DFT results

Within PET-OMAD-S (machine-learned potential), Mo4ZnGeC2 (space group P-6m2) is found to have an E_form of -0.11 eV/atom.
rhombohedral In1 P1 S1 Zn1 (space group R3m) (cell parameters taken from ZnGaPS) was studied in GGA-PBEsol, where its lowest optical-branch frequency at the BZ center (negative for an imaginary mode) equals 34.61 cm^-1.